First-principles data

| compound | symmetry | functional | result |
|---|---|---|---|
| trigonal Ni1 P1 Te1 | P3m1 | rVV10 | N(E) within ~0.2 eV of EF 0.459 states/eV per atom; mean magnitude of the group velocity on the Fermi surface 6.603 10⁵ m/s |
| tetragonal Mo1 Pd1 Ti2 | P4/mmm | DFT (PBEsol) | atomic volume 15.2 Å³ per atom |